We ran DFT-r2SCAN on Si at the coincidence-site interface joining Mo(110) to TiN(001) (one solute atom per 0.84 nm², matched at 12:10 surface cells, rotated by 26.2°, TiN strained by -1.9% and -4.1%) (remark: this method missed its lab check; an idealized interface, with no sites tried inside the TiN; the fracture surfaces are metastable) and found that its Rice-Wang change in cleavage work per impurity atom (negative when embrittling), impurity left on the TiN side of the cleaved interface is 2.97 eV and its change in Griffith work of interfacial separation due to the solute, per unit area, solute on the TiN free surface after cleavage is 0.56 J/m².
We ran DFT-r2SCAN on an H atom (neighbours Zn at 1.75 Å (which has 3 O), In at 1.96 Å (3 O); nearest O at 2.61 and 2.67 Å) at an O vacancy holding one H (charge 0; as H on metal; the missing O was bonded to 2 In and 1 Zn; nearest metals In at 1.8 Å, Zn at 2.0 Å, In at 2.2 Å, In at 3.5 Å and Ga at 3.5 Å) in amorphous multicomponent oxide with In, Ga and Zn cations in a mole ratio of 4:2:3 (remark: not checked against measurements; a learned potential made the glass; it may ionize in a larger cell; this form is never the stable one in HSE06) and found that its isotropic hyperfine coupling a_iso(¹H) is 383 MHz, its smallest-magnitude principal value of the ¹H hyperfine tensor is 380 MHz, its second-strongest principal hyperfine coupling to the hydrogen-1 nucleus is 381 MHz and its principal value of A(¹H) with the largest magnitude is 388 MHz.